{"formula": "orthorhombic MoCoIr2", "sg": "Cmcm, no. 63", "xc": "r2SCAN meta-GGA", "nearest neighbours (Mo–Ir) [Å]": 2.61, "nearest neighbours (Co–Ir) [Å]": 2.63}
{"formula": "orthorhombic PdZn2In", "sg": "Cmcm, no. 63", "xc": "r2SCAN meta-GGA", "nearest neighbours (Pd–Zn) [Å]": 2.64, "nearest neighbours (Pd–In) [Å]": 2.69}
{"formula": "monoclinic TiTa4Mo", "sg": "C2/m, no. 12", "xc": "r2SCAN meta-GGA", "nearest neighbours (Ta–Mo) [Å]": 2.73, "nearest neighbours (Ti–Ta) [Å]": 2.83}
{"formula": "tetragonal RbK2OsO4", "sg": "I-4m2, no. 119", "xc": "r2SCAN meta-GGA", "nearest neighbours (Os–O) [Å]": 1.84, "nearest neighbours (K–O) [Å]": 2.66, "nearest neighbours (Rb–O) [Å]": 2.93}
{"formula": "monoclinic Rb2Zn2Te2S", "sg": "C2/m, no. 12", "xc": "r2SCAN+rVV10", "nearest neighbours (Zn–S) [Å]": 2.27, "nearest neighbours (Zn–Te) [Å]": 2.70, "nearest neighbours (Rb–S) [Å]": 3.22}
{"formula": "tetragonal Ta2MoZn", "sg": "P4/mmm, no. 123", "xc": "r2SCAN meta-GGA", "nearest neighbours (Ta–Mo) [Å]": 2.76, "nearest neighbours (Ta–Zn) [Å]": 2.78}
{"formula": "cubic ordered Mg0.5Zn0.5Ni", "sg": "Fm-3m, no. 225", "xc": "r2SCAN meta-GGA", "nearest neighbours (Mg–Ni) [Å]": 2.53, "nearest neighbours (Ni–Zn) [Å]": 2.53}
{"formula": "rhombohedral KPmIn2I6", "sg": "R3, no. 146", "xc": "r2SCAN+rVV10", "nearest neighbours (Pm–I) [Å]": 3.08, "nearest neighbours (K–I) [Å]": 3.40, "nearest neighbours (In–I) [Å]": 3.42}
{"formula": "orthorhombic Eu3In2P4", "sg": "Pnnm, no. 58", "xc": "r2SCAN+rVV10", "nearest neighbours (In–P) [Å]": 2.57, "nearest neighbours (Eu–P) [Å]": 2.92}
{"formula": "(H3O)HSO4", "sg": "P212121", "xc": "r2SCAN+rVV10", "nearest neighbours (H–O) [Å]": 0.99, "nearest neighbours (S–O) [Å]": 1.45}
{"formula": "La2RhSi3", "sg": "Fmmm", "xc": "r2SCAN meta-GGA", "nearest neighbours (Si–Si) [Å]": 2.39, "nearest neighbours (Rh–Si) [Å]": 2.40, "nearest neighbours (La–Rh) [Å]": 3.23, "nearest neighbours (La–Si) [Å]": 3.24}
{"formula": "monoclinic BaTa2S6", "sg": "C2/m, no. 12", "xc": "r2SCAN+rVV10", "nearest neighbours (Ta–S) [Å]": 2.26, "nearest neighbours (Ba–S) [Å]": 3.07}
{"formula": "rhombohedral Sc3In3TiSe8", "sg": "R-3m, no. 166", "xc": "r2SCAN+rVV10", "nearest neighbours (Ti–Se) [Å]": 2.61, "nearest neighbours (Sc–Se) [Å]": 2.69, "nearest neighbours (In–Se) [Å]": 3.12}
{"formula": "tetragonal Ba2Zr6PCl17", "sg": "I4/m, no. 87", "xc": "r2SCAN+rVV10", "nearest neighbours (Zr–P) [Å]": 2.39, "nearest neighbours (Zr–Cl) [Å]": 2.57, "nearest neighbours (Ba–Cl) [Å]": 3.20}
{"formula": "tetragonal LaPdPO", "sg": "P4/nmm, no. 129", "xc": "r2SCAN meta-GGA", "nearest neighbours (La–O) [Å]": 2.39, "nearest neighbours (Pd–P) [Å]": 2.40}
{"formula": "tetragonal RhAuZn2", "sg": "I4/mmm, no. 139", "xc": "r2SCAN meta-GGA", "nearest neighbours (Au–Zn) [Å]": 2.67, "nearest neighbours (Rh–Zn) [Å]": 2.67}
{"formula": "MnCu2Au5", "sg": "Pbam", "xc": "r2SCAN meta-GGA", "nearest neighbours (Mn–Au) [Å]": 2.72, "nearest neighbours (Cu–Au) [Å]": 2.75}
{"formula": "orthorhombic CsMgAlF6", "sg": "Imma, no. 74", "xc": "r2SCAN meta-GGA", "nearest neighbours (Al–F) [Å]": 1.79, "nearest neighbours (Mg–F) [Å]": 1.95, "nearest neighbours (Cs–F) [Å]": 3.01}
{"formula": "monoclinic AuAlSn", "sg": "C2/m, no. 12", "xc": "r2SCAN meta-GGA", "nearest neighbours (Au–Al) [Å]": 2.61, "nearest neighbours (Au–Sn) [Å]": 2.91}
{"formula": "orthorhombic TlAgMgSe2", "sg": "Cmme, no. 67", "xc": "r2SCAN+rVV10", "nearest neighbours (Ag–Se) [Å]": 2.47, "nearest neighbours (Mg–Se) [Å]": 2.59, "nearest neighbours (Tl–Se) [Å]": 3.41}
{"formula": "Ni3RhCu2", "sg": "C2/c", "xc": "r2SCAN meta-GGA", "nearest neighbours (Ni–Cu) [Å]": 2.47, "nearest neighbours (Ni–Rh) [Å]": 2.50}
{"formula": "tetragonal BaMgAgSn2", "sg": "I-4m2, no. 119", "xc": "r2SCAN meta-GGA", "nearest neighbours (Ag–Sn) [Å]": 2.88, "nearest neighbours (Mg–Sn) [Å]": 2.88, "nearest neighbours (Ba–Sn) [Å]": 3.69}
{"formula": "RhGaGe2", "sg": "Cmcm", "xc": "r2SCAN meta-GGA", "nearest neighbours (Rh–Ga) [Å]": 2.51, "nearest neighbours (Ge–Ge) [Å]": 2.52}
{"formula": "tetragonal TiMnCo2Ir2Al2", "sg": "P-4m2, no. 115", "xc": "r2SCAN meta-GGA", "nearest neighbours (Co–Al) [Å]": 2.56, "nearest neighbours (Mn–Co) [Å]": 2.56, "nearest neighbours (Ir–Al) [Å]": 2.57, "nearest neighbours (Mn–Ir) [Å]": 2.57, "nearest neighbours (Ti–Ir) [Å]": 2.57}
{"formula": "Cs2IrCl6", "sg": "Fm-3m", "xc": "r2SCAN+rVV10", "nearest neighbours (Ir–Cl) [Å]": 2.34, "nearest neighbours (Cs–Cl) [Å]": 3.58}
{"formula": "Rb3PaNp2Te6", "sg": "C2/m", "xc": "r2SCAN+rVV10", "nearest neighbours (Pa–Te) [Å]": 3.15, "nearest neighbours (Np–Te) [Å]": 3.18, "nearest neighbours (Rb–Te) [Å]": 3.61}
{"formula": "tetragonal TiNb2Al2", "sg": "P4/mbm, no. 127", "xc": "r2SCAN meta-GGA", "nearest neighbours (Al–Al) [Å]": 2.50, "nearest neighbours (Nb–Al) [Å]": 2.63, "nearest neighbours (Ti–Al) [Å]": 2.77}
{"formula": "monoclinic Th2C2S", "sg": "C2/c, no. 15", "xc": "r2SCAN meta-GGA", "nearest neighbours (C–C) [Å]": 1.39, "nearest neighbours (Th–C) [Å]": 2.31, "nearest neighbours (Th–S) [Å]": 2.99}
{"formula": "La2Au3Al4Si", "sg": "P-4m2", "xc": "r2SCAN meta-GGA", "nearest neighbours (Au–Al) [Å]": 2.51, "nearest neighbours (Al–Si) [Å]": 2.60, "nearest neighbours (La–Al) [Å]": 3.36}
{"formula": "GeCPH6Cl3", "sg": "P1", "xc": "r2SCAN+rVV10", "nearest neighbours (C–H) [Å]": 1.09, "nearest neighbours (P–H) [Å]": 1.40, "nearest neighbours (Ge–Cl) [Å]": 2.33}
{"formula": "KNaMg2Sb2", "sg": "P4mm", "xc": "r2SCAN+rVV10", "nearest neighbours (Mg–Sb) [Å]": 2.89, "nearest neighbours (K–Sb) [Å]": 3.41, "nearest neighbours (Na–Sb) [Å]": 3.47}
{"formula": "rhombohedral Na3Tl3PuBr8", "sg": "R-3m, no. 166", "xc": "r2SCAN+rVV10", "nearest neighbours (Na–Br) [Å]": 2.94, "nearest neighbours (Pu–Br) [Å]": 2.99, "nearest neighbours (Tl–Br) [Å]": 3.32}